CsNaCuP (P21/m) by r2SCAN meta-GGA => shear modulus (Hill average) 10.16 GPa, Young's modulus (Hill average) 26.24 GPa, Poisson's ratio (Hill average) 0.292, longitudinal speed of sound in a polycrystal 3.084 km/s, transverse speed of sound in a polycrystal 1.672 km/s, elastic Debye temperature 181.6 K
Ru2CoCuAl2 (P4/mmm) by SevenNet-0 (machine-learned potential) => shear modulus (Hill average) 53.86 GPa, Young's modulus (Hill average) 149.0 GPa, elastic constant C11 235.4 GPa, elastic constant C12 185.4 GPa, elastic constant C13 203.7 GPa, elastic constant C33 277.3 GPa
MgIn2S2Te2 (C2) by PET-OMat-S (machine-learned potential) => shear modulus (Hill average) 14.38 GPa, Young's modulus (Hill average) 34.78 GPa, highest zone-centre vibration of the computed cell 303.6 cm⁻¹, Poisson's ratio (Hill average) 0.209, longitudinal speed of sound in a polycrystal 3.013 km/s, transverse speed of sound in a polycrystal 1.827 km/s
Ni2CuAl (R-3m) by MACE-MPA-0 (machine-learned potential) => shear modulus (Hill average) 65.78 GPa, Young's modulus (Hill average) 173.2 GPa, elastic constant C11 261.8 GPa, elastic constant C12 117.2 GPa, elastic constant C13 91.11 GPa, elastic constant C33 292.7 GPa
LaZnNiGe2 (I-4m2) by PET-OMat-S (machine-learned potential) => shear modulus (Hill average) 40.13 GPa, Young's modulus (Hill average) 105.0 GPa, elastic constant C11 161.1 GPa, elastic constant C12 48.62 GPa, elastic constant C13 65.93 GPa, elastic constant C33 140.8 GPa
NaLuRhSb (Imm2) by DFT (PBEsol) => shear modulus (Hill average) 46.79 GPa, Young's modulus (Hill average) 120.9 GPa, Poisson's ratio (Hill average) 0.292, longitudinal speed of sound in a polycrystal 4.102 km/s, transverse speed of sound in a polycrystal 2.225 km/s, elastic Debye temperature 279.2 K
KHI2 (I4/mcm) by vdW-DF-cx => shear modulus (Hill average) 5.76 GPa, Young's modulus (Hill average) 14.86 GPa, elastic constant C11 25.27 GPa, elastic constant C12 12.51 GPa, elastic constant C13 6.34 GPa, elastic constant C33 13.50 GPa
La4YSn3 (I4/mcm) by MACE-MPA-0 (machine-learned potential) => shear modulus (Hill average) 25.07 GPa, Young's modulus (Hill average) 63.29 GPa, elastic constant C11 94.12 GPa, elastic constant C12 34.15 GPa, elastic constant C13 20.59 GPa, elastic constant C33 68.53 GPa
Mg2CrFeAl2O8 (Imm2) by r2SCAN meta-GGA (remark: not the ground state) => shear modulus (Hill average) 78.33 GPa, Young's modulus (Hill average) 206.9 GPa, highest zone-centre vibration of the computed cell 751.3 cm⁻¹, largest spin moment on one atom 3.866 μB, energy of mixing from MgFeAlO4 and MgCrAlO4 in the Imma structure -2.087 meV/atom, Poisson's ratio (Hill average) 0.321
Pt3PdNi2Si6 (Pmm2) by PET-OMat-S (machine-learned potential) => shear modulus (Hill average) 54.35 GPa, Young's modulus (Hill average) 146.8 GPa, Poisson's ratio (Hill average) 0.351, longitudinal speed of sound in a polycrystal 4.906 km/s, transverse speed of sound in a polycrystal 2.352 km/s, elastic Debye temperature 328.5 K
ordered Sn0.375Ge0.625S0.375Te0.625 (Pm) by rVV10 => shear modulus (Hill average) 17.87 GPa, Young's modulus (Hill average) 44.30 GPa, Poisson's ratio (Hill average) 0.240
YInSe2 (R-3m) by PET-OMAD-S (machine-learned potential) => shear modulus (Hill average) 22.67 GPa, Young's modulus (Hill average) 57.13 GPa, Poisson's ratio (Hill average) 0.260, longitudinal speed of sound in a polycrystal 3.561 km/s, transverse speed of sound in a polycrystal 2.028 km/s, elastic Debye temperature 223.1 K
ordered PbS0.2Se0.4Te0.4 (C2/m) by PET-MAD-S 1.6 (machine-learned potential) => shear modulus (Hill average) 22.17 GPa, Young's modulus (Hill average) 57.12 GPa, elastic constant C11 72.72 GPa, elastic constant C12 25.42 GPa, elastic constant C13 36.35 GPa, elastic constant C33 62.89 GPa
ordered FeSbSe0.25S0.75 (P1) by MACE-MPA-0 (machine-learned potential) => shear modulus (Hill average) 80.20 GPa, Young's modulus (Hill average) 196.9 GPa, highest zone-centre vibration of the computed cell 366.1 cm⁻¹, energy of mixing from FeSbSe and FeSbS in the P21/c structure 8.403 meV/atom, Poisson's ratio (Hill average) 0.228, longitudinal speed of sound in a polycrystal 5.611 km/s
Ba6ZrO8 (Fm-3m) by rigid-ion Morse (force field) => shear modulus (Hill average) 31.78 GPa, Young's modulus (Hill average) 80.51 GPa, elastic constant C11 116.8 GPa, elastic constant C12 27.95 GPa, elastic constant C44 25.33 GPa, Poisson's ratio (Hill average) 0.267
ordered Ti5Al0.5Ga0.5 (C2/m) by PET-OMat-S (machine-learned potential) => shear modulus (Hill average) 36.91 GPa, Young's modulus (Hill average) 99.09 GPa, highest zone-centre vibration of the computed cell 289.4 cm⁻¹, energy of mixing from Ti5Al and Ti5Ga in the Cmmm structure 0.562 meV/atom, Poisson's ratio (Hill average) 0.342, longitudinal speed of sound in a polycrystal 5.710 km/s
Sr2MgS2I2 (I4/mmm) by MACE-MPA-0 (machine-learned potential) => shear modulus (Hill average) 17.11 GPa, Young's modulus (Hill average) 44.22 GPa, elastic constant C11 68.37 GPa, elastic constant C12 31.07 GPa, elastic constant C13 17.48 GPa, elastic constant C33 55.68 GPa
ScPtGaAl (Cmc21) by MACE-MPA-0 (machine-learned potential) => shear modulus (Hill average) 48.33 GPa, Young's modulus (Hill average) 126.9 GPa, Poisson's ratio (Hill average) 0.313, longitudinal speed of sound in a polycrystal 4.674 km/s, transverse speed of sound in a polycrystal 2.439 km/s, elastic Debye temperature 314.7 K
PtTeSeS3 (P-1) by rVV10 => shear modulus (Hill average) 16.28 GPa, Young's modulus (Hill average) 42.77 GPa, highest zone-centre vibration of the computed cell 280.5 cm⁻¹, energy of mixing from PtTeSe4 and PtTeS4 in the C2/m structure -1.833 meV/atom, Poisson's ratio (Hill average) 0.314
Nb2WRuO8 (Cmmm) by PET-OMat-S (machine-learned potential) => shear modulus (Hill average) 68.64 GPa, Young's modulus (Hill average) 187.1 GPa, Poisson's ratio (Hill average) 0.363, longitudinal speed of sound in a polycrystal 6.767 km/s, transverse speed of sound in a polycrystal 3.139 km/s, elastic Debye temperature 461.1 K
ordered Cd0.6Zn0.4S0.4Te0.6 (R3m) by DFT (PBEsol) => shear modulus (Hill average) 16.80 GPa, Young's modulus (Hill average) 45.28 GPa, elastic constant C11 72.29 GPa, elastic constant C12 36.81 GPa, elastic constant C13 34.22 GPa, elastic constant C33 91.23 GPa
Zr3Ni (Cmcm) by SevenNet-0 (machine-learned potential) => shear modulus (Hill average) 14.94 GPa, Young's modulus (Hill average) 42.88 GPa, Poisson's ratio (Hill average) 0.435, longitudinal speed of sound in a polycrystal 4.358 km/s, transverse speed of sound in a polycrystal 1.473 km/s, elastic Debye temperature 183.6 K
AgHg2GaSeS3 (Cm) by r2SCAN meta-GGA => shear modulus (Hill average) 16.35 GPa, Young's modulus (Hill average) 44.85 GPa, energy of mixing from AgHg2GaSe4 and AgHg2GaS4 in the I-42m structure 2.552 meV/atom, Poisson's ratio (Hill average) 0.371, longitudinal speed of sound in a polycrystal 3.542 km/s, transverse speed of sound in a polycrystal 1.602 km/s
Ir4Sb3AsTe4 (P1) by MACE-MPA-0 (machine-learned potential) => shear modulus (Hill average) 74.03 GPa, Young's modulus (Hill average) 185.7 GPa, highest zone-centre vibration of the computed cell 202.2 cm⁻¹, energy of mixing from IrAsTe and IrSbTe in the Pca21 structure 15.29 meV/atom, Poisson's ratio (Hill average) 0.254, longitudinal speed of sound in a polycrystal 4.569 km/s